First-principles data

[PBEsol] Cs6OBr4 [No. 167], -2.25% biaxial strain in the (10-10) plane: effective mass of electrons = 0.35 m_0
[r2SCAN] GaAl2InO6 [No. 146], +2.25% shear strain between [1-100] and [0001] (remark: doubtful: the differences between the cells may be largely numerical noise or rounding): effective mass of electrons = 0.32 m_0
[PBEsol] SnSi6C7 [No. 160]: effective mass of electrons = 0.40 m_0
[PBEsol] CdZn3Te4 [No. 156], -1.2% biaxial strain in the (0001) plane: effective mass of electrons = 0.08 m_0